Calculated properties

HISS gives H interstitial near the m-ZrO2(001)/a-SiO2 interface (1.5 Å from interface 1 in a-SiO2, bonded to 1 O for q = +1 and to 1 Si for q = -1) (remark: one site in one model; a metastable level in HSE06; includes a wider rearrangement of the stack; the H stays a proton, with its electrons on the stack's own atoms; not converged with the cell's size; its depth differs with its charge; the same calculation in HSE06 missed its lab check) a height of the +1/0 charge-state transition level above the valence band maximum of monoclinic ZrO2 of 6.01 eV.